DFT results

## Y2Cu2Pb (Cmmm, no. 65)
r2SCAN results
calculated band-gap energy: 0.00 eV